formula & case & functional & remark & result \\
\hline
an O vacancy with 2 Al in place of Hf and Zr beside it near the interface of orthorhombic Hf0.5Zr0.5O2(100) on amorphous SiO2 & 0.3 Å into the orthorhombic Hf0.5Zr0.5O2 from interface 1 & HISS & one site in one model; a metastable level in HSE06; involves a charge at which the stack's own anions bond to each other; the same calculation in HSE06 missed its lab check & transition level above valence band of orthorhombic Hf0.5Zr0.5O2 (+2/+1) 2.48 eV \\
interstitial H near the interface of orthorhombic Hf0.5Zr0.5O2(100) on amorphous Al2O3 & 6.4 Å into the orthorhombic Hf0.5Zr0.5O2 from interface 1, bonded to 1 O at charge +1, bonded to 1 Hf + 2 Zr at charge -1 & HISS & one site in one model; a metastable level in HSE06; the H stays a proton, with its electrons on the stack's own atoms; the same calculation in HSE06 missed its lab check & transition level above valence band of orthorhombic Hf0.5Zr0.5O2 (+1/0) 5.93 eV; transition level above valence band of orthorhombic Hf0.5Zr0.5O2 (0/-1) 3.15 eV \\